Computed values

Within harmonic transition-state theory on r²SCAN+rVV10//rev-vdW-DF2, BOC(CH<sub>3</sub>)(CHC(CH<sub>3</sub>)(O))(a) fragmentation to acac(a) + B(a) on (211)-oriented rhodium (acac: acetylacetonate) (remark: the same calculation in rev-vdW-DF2 missed its lab check on barriers; the slab's lower magnetic state isn't used) is found to have a log₁₀ of the forward rate constant k<sub>f</sub> (s⁻¹) at 200 °C of -0.4, a log₁₀ of the forward rate constant k<sub>f</sub> (s⁻¹) at 300 °C of 2.0, a log₁₀ of the forward rate constant k<sub>f</sub> (s⁻¹) at 400 °C of 3.7 and a lg(k<sub>rev</sub>/s⁻¹) at 300 °C, site-normalised, unit coverages of 4.0.
Within HSE06 at r²SCAN's lattice, interstitial C in diamond cubic elemental silicon (charge +1, C2v symmetry, local vibrational mode: the 2nd highest of 2) is found to have an ω<sub>harm</sub> (64-site cell) of 863 cm⁻¹.
An O atom (neighbours Zn at 1.97 Å (which has 4 O), Zn at 2.05 Å (4 O), In at 2.09 Å (5 O), Zn at 2.13 Å (4 O); 3.0 Å from the defect) at an O vacancy holding two H (charge 0; as two H on metals; the missing O was bonded to 1 In, 1 Ga and 1 Zn; nearest metals Ga at 1.7 Å, Zn at 1.8 Å, In at 2.7 Å, Zn at 2.8 Å and In at 3.5 Å) in a-InGaZnO<sub>4</sub> (low density, 5.24 g/cc) was studied in r2SCAN meta-GGA (remark: such values missed their lab check; a learned potential made the glass; the sign means little, as η is near 1), where its ¹⁷O C_Q equals 3.59 MHz and its asymmetry parameter η of the electric field gradient tensor equals 0.89.
Within LAK on r²SCAN geometries, an O atom (bonded to 2 Ga and 1 Zn; 2.97 Å from the defect) at an O vacancy (charge 0; the missing O was bonded to 1 Ga and 3 Zn; nearest metals Zn at 2.1 Å, Zn at 2.1 Å, Zn at 2.5 Å, Ga at 2.6 Å and Ga at 3.1 Å) in amorphous 1:3:6 indium-gallium-zinc oxide (remark: such values missed their lab check; a learned potential made the glass) is found to have a ¹⁷O C_Q of 3.94 MHz.
Ru substituted at the Ta position in non-crystalline Ta<sub>4</sub>N (mean over sites) was studied in r2SCAN meta-GGA (remark: a learned potential made the glass), where its net atomic charge of Ru from Bader analysis equals -0.98 e, its Bader atomic volume of Ru equals 19.1 Å³, its μ(Ru) equals 0.0 μB and its shortest interatomic distance from Ru equals 2.19 angstrom.
Within r²SCAN+rVV10, a surface W atom (bonded to H and 10 W; level with the adsorbate-free surface's top heavy atom; one of 2 alike) beside reacted BuSH (split into C4H9S (on W) and H (on W)) on adsorbate-free W (110) facet (coverage 0.88 per nm²) (remark: other products may be lower) is found to have a bond length d(W-H) of 1.92 angstrom, a shortest W–W bond length of 2.68 angstrom and a maximum W–W bond length of 3.17 angstrom.
A pair made of a F dopant on an O site and interstitial F in bixbyite diindium trioxide (charge +1, spin 1/2, about C1 symmetry, nucleus: F with 3 In at 2.16 to 2.31 Å, 1 O at 2.39 Å and 1 F at 2.41 Å, part of the defect, 2.39 Å from the atom with the most spin) was studied in PBEsol on HSE06 geometries (remark: in a test radical the isotropic part was over 25% off the all-electron value), where its isotropic ¹⁹F hyperfine coupling constant equals 1.06 MHz and its b(¹⁹F) in A∥ = a + 2b equals 65.8 MHz.
Within DFT (PBEsol), the (223) surface of titanium(III) nitride [Fm-3m, no. 225] (unreconstructed, vicinal to N-ended (111), second lowest-energy edge termination in PBEsol at midway chemical potentials, whose least coordinated atom is Ti with 3 neighbours, with 1.3 fewer N atoms per period than the crystal and its terraces would have) (remark: not checked against measurements) is found to have an E<sub>surf</sub> (chemical potentials midway between the pure elements' limits) of 3.38 J m⁻².
amorphous Ru<sub>80</sub>C<sub>20</sub> (a-Ru<sub>80</sub>C<sub>20</sub>) (melt-quenched) was studied in DFT (PBEsol) (remark: not fully relaxed; a learned potential made the glass), where its typical d<sub>NN</sub>(C–C) equals 3.00 angstrom, its typical separation between each C atom and its closest Ru atom equals 2.00 angstrom and its typical d<sub>NN</sub>(Ru–Ru) equals 2.55 angstrom.
gaseous W(NH2)2 (name: diamidotungsten) was studied in ωB97M-V//ωB97X-D3(BJ) (remark: a ground state's spin is unsure), where its ΔE<sub>elec</sub>(triplet − quintet) equals -0.04 eV.
The reaction O-H* + HfCp(NMe2)3 → O-Hf(C5H5)(NMe2)2* + HNMe2 (HfCp(NMe2)3 = (cyclopentadienyl)tris(dimethylamido)hafnium) on a-SiO<sub>2</sub> with a surface OH coverage of 4.1 per nm² (1.45 nm² cell, gas at 10 Pa) was studied in transition-state theory on HSE06-D3(BJ)//r²SCAN+rVV10 (remark: r2SCAN+rVV10 missed its lab check on sticking probabilities; one patch of a glass that a learned potential made; the slab has a lower form), where its log₁₀ of the net reaction rate per surface site (s⁻¹) at 150 °C, side reactions ignored equals 4.1, its log₁₀ of the net reaction rate per surface site (s⁻¹) at 250 °C, side reactions ignored equals 4.1, its log₁₀ of the net reaction rate per surface site (s⁻¹) at 350 °C, side reactions ignored equals 4.0 and its log₁₀ of the net reaction rate per surface site (s⁻¹) at 450 °C, side reactions ignored equals 4.0.
Within HISS + one-dimensional multiphonon theory with HSE06 coupling, a pair made of a Ga dopant on a Si site and a missing C atom in 4H-carborundum (on the hexagonal site of Si and the quasi-cubic site of C, net spin 0 μB at charge +1 and 1 μB at charge 0) (remark: from an extrapolated curve; other routes probably dominate; such values missed their lab check badly, and real capture can be far faster) is found to have an electron capture cross section by direct multiphonon emission at room temperature for the defect in charge state +1 of 6e-19 cm².
Within r2SCAN meta-GGA, zinc-blende SiC (3C, F-43m) with 3.7% Bi substitution on the Si sublattice (1.8×10²¹ dopants/cm³) (periodic array of neutral dopants, at the undoped r2SCAN lattice, no spin-orbit coupling) (remark: the same calculation in HSE06 missed its lab check) is found to have a theoretical ΔE<sub>g</sub> (undoped host, same electron density, jellium background) of -0.016 eV, an optical mass m<sub>opt</sub> with the donors replaced by host atoms and jellium at the same free-electron count of 0.380 mₑ and a Drude plasma frequency of the pristine host with the same electron concentration and a uniform compensating background of 2.55 eV.
the reaction IrCl2(NH2)(g) + e⁻ → IrCl(NH2)⁺(g) + Cl⁻(g) + e⁻ was studied in B2GP-PLYP-D3(BJ)//ωB97X-D3(BJ) (remark: not checked against measurements), where its thermochemical threshold at 0 K equals 8.52 eV.
(cyclopentadienyl)tris(dimethylamido)hafnium adsorbed on a full inhibitor layer of benzotriazole (bound by benzotriazole → C6H4N3* + ½ H2; 4.7 per nm²) on bare (111) face of copper (1.48 nm² cell) was studied in r²SCAN+rVV10, where its nearest-neighbor distance from the molecule's Hf to inhibitor H equals 3.23 angstrom, its vertical distance of the precursor's Hf above the undisturbed layer's highest heavy atom equals 4.0 angstrom and its net molecular charge in the adsorbed state (Bader partitioning) equals 0.01 e.
Within ωB97M-V/SMD//B3LYP-D4, the aqueous cleavage of the Si-N bond of Si(OH)3-NH2 (a cluster model of silicon nitride) by water (helped by F⁻) (3 further explicit waters, etchant at 1 mol/L, associative path) (remark: this method missed its lab check; a lower path may exist; ωB97M-V's Si-N barriers are far below those from measured etch rates) is found to have an overall free-energy barrier ΔG‡ (25 °C, largest climb from the reactants or any earlier minimum) of 58.3 kJ/mol, a log10 of the reaction rate per bond in 1/s from the Eyring equation at 25 °C with 1 M etchant of 2.6 and a base-10 logarithm of the second-order rate constant per bond in L/(mol·s) from the Eyring equation at 25 °C and infinite dilution of 2.6.
Within r2SCAN meta-GGA, zinc-blende SiC (3C, F-43m) with 3.7% Al substitution on the Si sublattice (1.8×10²¹ dopants/cm³) (periodic array of neutral dopants, at the undoped r2SCAN lattice, no spin-orbit coupling) (remark: not checked against measurements) is found to have an Ω<sub>cell</sub> × rms hole–dopant matrix element M<sub>kk</sub>′ for k and k′ 0.83 Å⁻¹ apart at 0.26 eV from the band edge of 17 eV Å³.
tungsten cluster (n = 2) on a bare ZrN(100) substrate (lowest flat-lying form) was studied in r²SCAN+rVV10, where its shortest W-W internuclear distance in the cluster equals 2.40 angstrom, its shortest distance to a surface N atom equals 1.98 angstrom, its sum of the Bader charges of the cluster atoms equals -0.56 e, its net spin magnetisation of the cluster by Hirshfeld partitioning equals 1.8 μB and its binding energy of the cluster to the surface, relative to the free cluster in the same frozen geometry (positive if bound) equals 6.92 eV.
The recoil ejection of SiCl from the surface of Si<sub>0.5</sub>Ge<sub>0.5</sub>(100)-(2×1):Cl surface with one Cl bonded to each dimer atom (kick along the outward normal to the group SiCl as a whole, which has 3 Si-Ge bonds to the surface and whose Si lies 2.03 Å below the highest atom, 1.22 nm² cell at 0 K) was studied in RPBE on r²SCAN geometries (remark: not checked against measurements), where its energy required to fully detach neutral SiCl without re-optimisation of either fragment equals 4.58 eV.
aluminum cluster (n = 2) on a bare InP(110) substrate was studied in r²SCAN+rVV10 (remark: this method missed its lab check; reactions weren't searched for, so a lower one may exist), where its energy of the configuration with broken surface bonds relative to the lowest-energy intact one equals 0.00 eV.
Within DD-PBE0 on r²SCAN+rVV10 geometries, rutile TiO2 with 4 interstitial H and 1 Ti vacancy in 16 formula units (lowest arrangement found, stress-free, space group C2/m) (remark: not checked against measurements) is found to have a theoretical band gap of 3.27 eV.
yttrium monosilicide [Cmcm, no. 63] (0.2 at.% excess Si) was studied in r²SCAN + transition-state theory with r²SCAN vibrations (remark: this method missed its lab check on diffusion in compounds; a lower path may exist), where its activation energy for net-transport (not tracer) diffusion of Si along the b axis at 300 °C equals 2.11 eV, its log10 of the mass-transport (non-tracer) diffusion coefficient of Si along the b axis in cm²/s at 100 °C equals -33.8, its log10 of the mass-transport (non-tracer) diffusion coefficient of Si along the b axis in cm²/s at 300 °C equals -23.9, its log10 of the mass-transport (non-tracer) diffusion coefficient of Si along the b axis in cm²/s at 400 °C equals -21.1, its D<sub>0</sub>,b(Si), net-transport diffusion coefficient, not tracer equals 4e-06 cm²/s and its activation volume ΔV* of the net-transport diffusion coefficient of Si along b (not the tracer coefficient) equals 1.18 atomic volumes.
the sublimation 1/2 Sn2(NEt2)2(Me)4Cl2(s) → SnC6ClH16N(g) (molecular crystal, space group C2/c, 4 formula units per primitive cell) was studied in rev-vdW-DF2 (remark: this method missed its lab check on differences between like compounds; this functional's sublimation energies depend on the pseudopotentials), where its ΔE<sub>sub</sub> (static, no vibrations) equals 108.9 kJ/mol and its ΔH<sub>subl</sub> at 298 K (est., static energy less 2RT) equals 104.0 kJ/mol.
The band of the Ge-H stretch of GeH bonded to three Ge (one mode per cell) at the reacting site before the step GeH4(g) → GeH3* + H* (at two bonded surface atoms (bare Ge and bare Ge)) on Ge(110) surface with all other sites capped by H (1.4 nm² cell) was studied in r²SCAN+rVV10 (remark: not checked against measurements; this method's intensities are noisy on Si and Ge, and weak ones by twofold or more), where its IR intensity per cell with the field normal to the surface equals 12 km/mol.
A Cu dopant on a Hf site in hafnium zirconate [Pc, no. 7] (polar orthorhombic phase, Hf and Zr in alternate (001) planes, charge +1, spin 2, about C1 symmetry, nucleus: Zr with 7 O at 2.04 to 2.30 Å, 3.62 Å from the atom with the most spin) was studied in HSE06 hybrid DFT (remark: hardly checked against measurements for such a metal; this charge is never the stable one; a lower, rearranged state exists; the isotropic part is numerically unsure by about 3 MHz; the isotropic part lacks core polarization), where its ⁹¹Zr hyperfine interaction tensor eigenvalue closest to zero equals -2.20 MHz, its ⁹¹Zr hyperfine interaction tensor eigenvalue of second-largest magnitude equals -2.44 MHz and its zirconium-91 principal hyperfine coupling (largest in magnitude) equals -4.56 MHz.
the reaction SiHI<sub>2</sub>(a) → SiHI(a) + I(a) on RhSi(011) in the MnP structure with Si termination (axes b < a < c) was studied in r²SCAN+rVV10//rev-vdW-DF2 (remark: the same calculation in rev-vdW-DF2 missed its lab check), where its barrier height from the adsorbed reactant to the transition state equals 0.03 eV.
An O atom (bonded to 3 In and 1 Zn; 3.14 Å from the defect) at an O vacancy holding two H (charge +2; as one H on metal and a hydroxyl; the missing O was bonded to 2 In and 2 Zn; nearest metals Zn at 1.9 Å, In at 2.0 Å, In at 2.3 Å, Zn at 3.0 Å and Zn at 3.5 Å) in non-crystalline In-Zn oxide of metal composition In:Zn = 1:2 was studied in r2SCAN meta-GGA (remark: such values missed their lab check; a learned potential made the glass), where its ¹⁷O C_Q equals 1.94 MHz and its asymmetry parameter η of the electric field gradient tensor equals 0.77.
Within r²SCAN-D4//ωB97X-D3(BJ), the gas-phase dissociation CH3OO → O2 + CH3 (parent molecule: methylperoxyl radical) (remark: not checked against measurements) is found to have a bond dissociation energy (BDE) at 0 K of 1.06 eV.
The reaction HfCp(NMe2)3 → C11H22HfN3* + H* (by C-H scission; HfCp(NMe2)3 = (cyclopentadienyl)tris(dimethylamido)hafnium) at a full inhibitor layer of acetic acid (bound by AcOH → C2H3O2* + ½ H2; 7.6 per nm²), less one molecule per cell, on bare Ru(0001) (1.57 nm² cell, gas at 10 Pa) was studied in transition-state theory on optB88-vdW//r²SCAN+rVV10 (remark: not checked against measurements; a product has no bond to the surface, and might desorb; with estimated vibrations), where its lg(k<sub>rev</sub>/s⁻¹), T = 250 °C equals 8.5.
A Ge dopant on an Al site in alpha-aluminum(III) oxide [R-3c, no. 167] (charge -2, spin 1/2, about C3 symmetry, nucleus: Al with 6 O at 1.84 to 2.00 Å, 4.52 Å from the atom with the most spin, mean of 3 alike) was studied in HSE06 hybrid DFT (remark: this charge is never the stable one; the isotropic part lacks core polarization), where its ²⁷Al isotropic hyperfine coupling constant equals 6.07 MHz and its b(²⁷Al) = (A<sub>∥</sub> − A<sub>iso</sub>)/2 equals 0.57 MHz.
the dissociation of gas-phase GeCl<sub>2</sub>⁺ into GeCl⁺ and Cl was studied in ωB97M-V//ωB97X-D3(BJ) (remark: not checked against measurements), where its D(0 K) equals 1.25 eV.
Within DD-r²SCAN, a pair made of an As dopant on a N site and a missing Ga atom in wurtzite gallium mononitride (net spin 1 μB at charge 0 and 0 μB at charge -1) (remark: the same atoms are lower as another defect; it has rearranged away from the named sites; the carrier changes its orbital on the way; one vibration describes it poorly; one charge is never the lowest (negative U); such barriers missed their lab check, and real ones can be far lower) is found to have a non-radiative electron-capture barrier by Marcus theory, starting from charge state 0 of 0.08 eV.